According to r2SCAN+rVV10, the reaction O-H* + O-Mg(C5H5)* → (O)2Mg* + CpH (later ligand exchange; following O-H* + MgCp2 → O-Mg(C5H5)* + CpH; the grafted Mg is bonded to one O and one OH of the surface) on amorphous SiO2 with an areal OH density of 4.1 groups/nm² (surface cell area 1.45 nm²) (remark: one patch of a glass that a learned potential made) has a d(H–C) at the TS (bond formed) of 1.35 angstrom, a TS bond length of the O–H bond that is cleaved of 1.32 angstrom, a TS bond length r(Mg–C), shortest of 5 bonds broken in the reaction of 2.37 angstrom, a TS bond length r(Mg–C), longest of 5 bonds broken in the reaction of 2.76 angstrom and a minimum possible magnitude of the imaginary frequency at the saddle point of 997 1/cm.